DFT-HSE06 predicts that a Bi-for-Sb substitution in orthorhombic Y$_3$SbO$_7$ [Cmcm] (1 out of 4) (remark: doubtful: it includes the strain energy of another functional's geometry) has an energy of substitution of 3.02 eV.
DFT (LDA) predicts that a (110)-oriented surface of tetragonal Ti$_2$Zr$_3$Mg [P4/mmm] (6.4 Å thin film) has an average DOS within approximately ±0.2 eV of the Fermi level of 1.569 states/eV per atom.
DFT-r2SCAN predicts that a (100)-oriented surface of orthorhombic AlGaSc [Pnma] (9.9 Å thin film) has an average DOS within approximately ±0.2 eV of the Fermi level of 0.693 states/eV per atom.
optB88-vdW predicts that a Zr-for-Hf substitution (6-fold site) in orthorhombic Ga$_2$IrHf$_5$ [Fmmm] (1 out of 20) has an average DOS within approximately ±0.4 eV of the Fermi level of 1.025 states/eV per atom.